Calculated properties

Formula; Symmetry; Functional; Lowest q = 0 optical phonon frequency ν_opt (minus sign if imaginary) [cm-1]
Hg4SSe2Te; C2/m; PET-OMAD-S (machine-learned potential); -54.30